First-principles data

RbLiSnF6 [P312] was studied in GW (G0W0 from PBEsol), where its calculated energy band gap equals 9.92 eV.